First-principles data

- van der Waals heterostructure of monolayer GaS on polar monolayer Ga2Te3 (α-In2Se3 structure), 2×2 over √3×√3 cells with 30° rotation, polar layer strained, change upon polarization switching from away from GaS to toward GaS: HSE06-D3(BJ) on r²SCAN+rVV10 geometries (remark: not checked against measurements) change in energy 0.74 meV/Å², change in the electrostatic potential step (vacuum above minus below) 1.729 V
- monolayer H-WTe2 on a monolayer of polar Ga2S3 isostructural with α-In2Se3, 1×1 on 1×1 cells, the polar layer strained to fit, as the polar layer's dipole switches from away from H-WTe2 to toward it: r²SCAN+rVV10 (remark: not checked against measurements) change in energy 1.34 meV/Å², change in the electrostatic potential step (vacuum above minus below) 3.075 V, change in the valence band offset (H-WTe2's edge minus the polar layer's) -1.461 eV, change in the conduction band offset (H-WTe2's edge minus the polar layer's) -1.376 eV, change in the mean electrostatic potential at H-WTe2's atoms relative to the polar layer's 1.448 V